Calculated properties

[ωB97M-V//ωB97X-D3(BJ)] gas-phase dissociation Ga(NMe2)⁺ → Ga⁺ + NMe2 (remark: not checked against measurements): dissociation energy at 0 K = 1.61 eV
[ωB97M-V//ωB97X-D3(BJ)] rearranged V(O)H₂⁺ → VH₂ + O⁺ (gas phase) (remark: not checked against measurements; unsure, as CCSD(T) disagrees): dissociation energy at 0 K = 12.42 eV
[ωB97M-V//ωB97X-D3(BJ)] gas-phase unimolecular decomposition of the RuFCl₂ cation to RuCl₂ + F⁺ (remark: not checked against measurements; a ground state's spin is unsure): dissociation energy at 0 K = 10.66 eV
[ωB97M-V//ωB97X-D3(BJ)] the gas-phase dissociation TeO2Br⁺ (rearranged) → TeO2 + Br⁺ (remark: not checked against measurements): dissociation energy at 0 K = 3.05 eV
[ωB97M-V//ωB97X-D3(BJ)] gas-phase dissociation Al(iPr)Cl2⁻ → Al(iPr)Cl + Cl⁻ (remark: not checked against measurements): dissociation energy at 0 K = 2.33 eV
[ωB97M-V//ωB97X-D3(BJ)] gas-phase CO elimination from RuI₂(CO)⁻ yielding RuI₂⁻ (remark: not checked against measurements): dissociation energy at 0 K = 1.56 eV
[ωB97M-V//ωB97X-D3(BJ)] gas-phase dissociation SnCl4(OMe2)⁻ (in loosely held pieces) → SnCl3(OMe2)⁻ (as loosely held pieces) + Cl (remark: not checked against measurements): dissociation energy at 0 K = 1.87 eV
[ωB97M-V//ωB97X-D3(BJ)] the gas-phase dissociation BCl2(O2CH)⁻ → BCl(O2CH)⁻ + Cl (remark: not checked against measurements): dissociation energy at 0 K = 3.92 eV
[ωB97M-V//ωB97X-D3(BJ)] the gas-phase dissociation W(CO)2(NH3)⁺ → W(CO)(NH3)⁺ + CO (remark: not checked against measurements): dissociation energy at 0 K = 1.49 eV
[ωB97M-V//ωB97X-D3(BJ)] gas-phase dissociation NI3⁻ → NI2⁻ (as loosely held pieces) + I (remark: not checked against measurements): dissociation energy at 0 K = 1.02 eV
[ωB97M-V//ωB97X-D3(BJ)] gas-phase elimination of an atomic iodine anion from IrI(CO)⁻ to leave Ir(CO) (remark: not checked against measurements): dissociation energy at 0 K = 2.63 eV
[ωB97M-V//ωB97X-D3(BJ)] gas-phase dissociation Zn(OAc)⁻ (rearranged) → Zn + OAc⁻ (remark: not checked against measurements): dissociation energy at 0 K = 0.66 eV
[ωB97M-V//ωB97X-D3(BJ)] the gas-phase dissociation SiEt2Cl⁺ → SiEt2 + Cl⁺ (remark: not checked against measurements): dissociation energy at 0 K = 10.31 eV
[ωB97M-V//ωB97X-D3(BJ)] gas-phase dissociation V(O)H3⁺ (rearranged) → VH3⁺ (rearranged) + O (remark: not checked against measurements; unsure, as CCSD(T) disagrees; spin-contaminated; lacks the spin-orbit correction): dissociation energy at 0 K = 5.61 eV
[ωB97M-V//ωB97X-D3(BJ)] gas-phase dissociation SiCl3(StBu)⁺ → SiCl3⁺ + StBu (remark: not checked against measurements): dissociation energy at 0 K = 2.54 eV
[ωB97M-V//ωB97X-D3(BJ)] gas-phase dissociation SnCl2(OiPr)⁺ → SnCl(OiPr)⁺ + Cl (remark: not checked against measurements; the ion is at best metastable): dissociation energy at 0 K = 2.80 eV